DFT results

At the LDA level, RhAl3 in Pm-3n shows a density of states within about 0.2 eV of the Fermi level of 0.174 states/eV per atom. According to HSE12s+SOC, ZrV2C in P63/mmc has a density of states within about 0.2 eV of the Fermi level of 0.829 states/eV per atom. According to SG4, tetragonal SrCaLa₂Au in P4/mmm has a density of states within about 0.2 eV of the Fermi level of 1.555 states/eV per atom. At the r2SCAN level, rhombohedral Ca₂Co₃Pt in R3̄m shows a density of states within about 0.2 eV of the Fermi level of 0.666 states/eV per atom, a spin polarisation near the Fermi level of -55.63 % and a largest spin moment on one atom of 1.786 μB. According to HISS, tetragonal TiPt₂ in I4/mmm has a density of states within about 0.2 eV of the Fermi level of 0.339 states/eV per atom and a mean Fermi velocity of 4.363 10⁵ m/s. According to TM, Ir2AlSi in Fm-3m has a density of states within about 0.2 eV of the Fermi level of 1.050 states/eV per atom and a mean Fermi velocity of 2.708 10⁵ m/s. According to r2SCAN, cubic Hf₂RuZn in Fm3̄m has a density of states within about 0.2 eV of the Fermi level of 0.464 states/eV per atom and a mean Fermi velocity of 4.237 10⁵ m/s. According to LDA (VWN), tetragonal Co₂HfSi₂ in I4/mmm has a density of states within about 0.2 eV of the Fermi level of 0.528 states/eV per atom. At the HSE06+D3(BJ) level, trigonal HfPt₂Se₃Te₃ in P3m1 shows a density of states within about 0.2 eV of the Fermi level of 0.140 states/eV per atom. At the PBEsol level, orthorhombic Ir₅Al₃ in Cmmm (at the lattice parameters of Pt₅Al₃) shows a density of states within about 0.2 eV of the Fermi level of 0.830 states/eV per atom. At the rMS-RPBEl level, trigonal Ga₂NAs in P3m1 ((0001) plane strained biaxially by +1%, remaining dimensions unchanged) shows a density of states within about 0.2 eV of the Fermi level of 0.140 states/eV per atom, an energy relative to the unstrained cell of 2.125 meV/atom and a mean in-plane stress, positive in tension of 1.695 GPa. At the mBEEF level, cubic W₆PtAg in Pm3̄ (at the lattice parameters of Nb₆PtAg) shows a density of states within about 0.2 eV of the Fermi level of 0.973 states/eV per atom. At the rev-vdW-DF2 level, trigonal HfTa₂W₃ in P3̄m1 shows a density of states within about 0.2 eV of the Fermi level of 0.992 states/eV per atom. According to PBEsol, cubic Ta₆AlSn in Pm3̄ (at the lattice parameters of Ta₆AlGe) has a density of states within about 0.2 eV of the Fermi level of 1.263 states/eV per atom. According to PBEsol, SrYSi in P4/nmm (on the lattice of SrYGa) has a density of states within about 0.2 eV of the Fermi level of 0.953 states/eV per atom, a Drude plasma energy (mean over directions) of 2.761 eV, a Drude plasma energy (in the basal plane) of 2.810 eV, a Drude plasma energy (along c) of 2.661 eV, a resistivity times mean free path, ρλ (mean over directions) of 21.34 10⁻¹⁶ Ω m² and a resistivity times mean free path, ρλ (in the basal plane) of 20.02 10⁻¹⁶ Ω m². At the HSE12 level, cubic Ca₃Y in Pm3̄m shows a density of states within about 0.2 eV of the Fermi level of 0.652 states/eV per atom and a mean Fermi velocity of 6.383 10⁵ m/s. At the HSE06 level, Ni2In-type magnesium silicide shows a density of states within about 0.2 eV of the Fermi level of 0.378 states/eV per atom. At the revTPSS level, rock-salt gallium telluride in Fm3̄m ([111] axis strained uniaxially by -2%) shows a density of states within about 0.2 eV of the Fermi level of 0.395 states/eV per atom, a mean Fermi velocity of 11.46 10⁵ m/s, an energy relative to the unstrained cell of 0.975 meV/atom and a uniaxial stress, positive in tension of -0.766 GPa. At the PBEsol level, AgScGa in P63/mmc shows a density of states within about 0.2 eV of the Fermi level of 0.642 states/eV per atom. According to v2-sregTM, orthorhombic Fe₂Pd₄CuPt in Cmmm (pressure: 8 GPa) has a density of states within about 0.2 eV of the Fermi level of 0.591 states/eV per atom, a spin polarisation near the Fermi level of -38.95 % and a largest spin moment on one atom of 3.245 μB. According to TM, tetragonal Mo₃RhPt₂ in P4/mmm (at the lattice parameters of Ta₃RhPt₂) has a density of states within about 0.2 eV of the Fermi level of 0.912 states/eV per atom. At the PBEsol level, HfPdCuSn in F-43m shows a density of states within about 0.2 eV of the Fermi level of 0.342 states/eV per atom, a mean Fermi velocity of 6.852 10⁵ m/s, a shear modulus (Hill average) of 32.23 GPa, a Young's modulus (Hill average) of 90.29 GPa, an elastic constant C11 of 165.8 GPa and an elastic constant C12 of 144.7 GPa. According to PBEsol, cubic ScRuNiIn in F4̄3m has a density of states within about 0.2 eV of the Fermi level of 0.348 states/eV per atom, a mean Fermi velocity of 3.738 10⁵ m/s, a shear modulus (Hill average) of 63.16 GPa, a Young's modulus (Hill average) of 166.8 GPa, an elastic constant C11 of 212.5 GPa and an elastic constant C12 of 125.8 GPa. At the PBEsol level, cubic Zr₃ZnC in Pm3̄m shows a density of states within about 0.2 eV of the Fermi level of 0.499 states/eV per atom, a shear modulus (Hill average) of 93.49 GPa, a Young's modulus (Hill average) of 229.9 GPa, an elastic constant C11 of 315.1 GPa, an elastic constant C12 of 55.10 GPa and an elastic constant C44 of 74.78 GPa.